First-principles data

reaction Ru(CH2CHCH2)2(cod)* + O* → Ru(CH2CHCH2)(CH2CHCH)(cod)* + OH* on Ru(0001) precovered with 7.5 O per nm², 1.59 nm² cell, cod: 1,5-cyclooctadiene
functional: rev-vdW-DF2
remark: this method missed its lab check on clean surfaces' barriers; the clean surface's cell may differ in width
energy of the transition state less that on the clean surface, both relative to the gas: 0.85 eV

reaction MoO2(acac)2* → MoO2(CH3C(O)CHC(CH2)O)(acac)* + H* on Mo(321) precovered with 5.4 CH3 per nm², 1.67 nm² cell, acac: acetylacetonate
functional: optB88-vdW//rev-vdW-DF2
remark: the same calculation in rev-vdW-DF2 missed its lab check on clean surfaces' barriers; a stray imaginary mode, so a lower structure may lie near; the layer rearranges into a higher form than its reference, and a lower one may exist; the search may have missed a lower arrangement of the layer; the clean surface was searched harder than the layer; it binds differently on the clean surface
energy of the transition state less that on the clean surface, both relative to the gas: 2.22 eV

reaction Rh(C2H4)2(acac)* → Rh(C2H4)(acac)* + C2H4* on Rh(111) precovered with 10.2 H per nm², 1.57 nm² cell, acac: acetylacetonate
functional: RPBE//rev-vdW-DF2
remark: DFT didn't follow the whole path; the clean surface's value is doubtful; it binds differently on the clean surface
energy of the transition state less that on the clean surface, both relative to the gas: 0.21 eV